Calculated properties

Q: What does LDA give for a neutral sulfur vacancy (VS) (next to 2 Hf and 1 Ti) in ZrTi2HfS8 in #10 (calculated in a cell of 24 atoms) (remark: doubtful: the moment doesn't fit the electron count, so bands are partly filled on this k-mesh)?
A: The total magnetization of the cell is 0.656 μ_B and the max. atomic spin moment ms is 0.160 μ_B.

Q: What does PBE give for the (110) surface of BeZnSe2 in I-42d (5.8 Å film)?
A: The E_vac − E_VBM is 5.96 eV.

Q: What does MS2 give for SiGe in Pmc21?
A: The calculated width of the largest electronic gap close to EF is 0.886 eV and the calculated HOMO-LUMO gap is 0.886 eV.
When Si0.5Ge0.5 (alloy, amorphous) is measured, the optical gap is 1.43 eV (film, hydrogenated a-Si,Ge:H, about 50 at.% Ge, magnetron sputtered, Tauc plot).

Task: estimate the WC result for the (100) surface of CrTaO4 in Pmn21 (7.6 Å film).
Answer: electron affinity χ 4.99 eV

Task: estimate the PET-OMAD-S (machine-learned potential) result for the (010) gamma-Y2Si2O7 surface (16.2 Å thick film).
Answer: surface energy σ 1.07 J/m²

Q: What does revPBE give for the (001) wolframite WNiO4 surface (7.4 Å thick film)?
A: The calculated energy gap is 0.56 eV.
In the lab, bulk WNiO4 (wolframite, P2/c) shows a band gap of 2.97 eV.

Q: What does MACE-MPA-0 (machine-learned potential) give for Ti4La2NaKO12 in #44?
A: The highest phonon frequency at q = 0 for the cell used in the calculation is 803.2 cm^-1 and the ΔH_mix relative to KLaTi2O6 (Amm2) and NaLaTi2O6 (Amm2) is 1.189 meV/atom.

Task: estimate the PBE result for the (001) CdAs surface in #61 (4.1 Å thick film).
Answer: calculated min. direct gap 1.225 eV

Q: What does PBE give for the (11-20) Co2PBr surface in #187 (4.9 Å thick film)?
A: The E_vac − E_VBM is 5.24 eV.

Q: What does PET-OMat-S+D3(BJ) (machine-learned potential) give for In2AlSc9N12 in #12?
A: The shear modulus (VRH average) is 137.4 GPa, the Hill-averaged Young's modulus is 337.6 GPa, the highest phonon frequency at q = 0 for the cell used in the calculation is 664.9 cm^-1 and the ΔH_mix relative to Sc3InN4 (R-3m) and Sc3AlN4 (R-3m) is 11.28 meV/atom.

Q: What does LDA give for a neutral phosphorus vacancy (VP) in Al2Ga2SbPAs2 in #42 (supercell size: 32 atoms, reference: pure elements) (remark: doubtful: it includes the strain energy of another functional's geometry)?
A: The formation enthalpy is 3.56 eV.

Q: What does PBE give for the (100) surface of BiSi2NbO8 in I-4m2 (3.4 Å film)?
A: The electron affinity χ is 5.52 eV.

Task: estimate the AM05 result for the (11-20) InYTeSe surface in #160 (8.4 Å thick film).
Answer: E_vac − E_VBM 3.90 eV

Q: What does PET-OMat-S (machine-learned potential) give for indium on the aluminum site (InAl) (site 3 of 5) in Al5CuNi in #160 (1/20 substitution)?
A: The substitution energy E_sub is 0.91 eV.

Q: What does RPBE give for the (110) NbTiHfN3 surface in #107 (6.6 Å thick film) (remark: doubtful: it includes the strain energy of another functional's geometry)?
A: The surface energy σ is 1.14 J/m².

Q: What does r2SCAN give for the (001) BiS2 surface in #12 (13.2 Å thick film)?
A: The electron affinity χ is 3.71 eV.